Simulation summary

LAK run on tetragonal BiSbO₄ (I4₁/amd) finished: orientationally averaged effective hole mass (harmonic average) = 0.756 m_e
DFT (r2SCAN) run on Sr2BiTaO6 (Fm-3m), on the lattice of Ba2BiTaO6 finished: orientationally averaged effective hole mass (harmonic average) = 0.355 m_e